DFT results

Compound  Symmetry  System  Method  Remark  Atomic volume [Å³ per atom]
Al₂InSc₃N₆  C2  -  DFT-LDA  -  10.2
RuPbO₃  R3m  -  DFT (PBE)  not the ground state  12.9
GaYSrO₄  I4mm  under an applied pressure of 16 GPa  DFT (PBE)  -  11.8
C₅SiN₈  R-3m  -  DFT (PBEsol)  -  6.7
RuMo2Si6  P-3m1  -  DFT (PBEsol)  -  15.2
AgAl5Se8  F-43m  -  MACE-MPA-0+D3(BJ) (machine-learned potential)  -  21.4
WNb₂HfN₄  Pmm2  +1.5% isotropic strain within the (001) plane  PET-MAD-S 1.6 (machine-learned potential)  -  10.9
Y₄P₂S₃  P-6m2  -  r2SCAN meta-GGA  -  24.9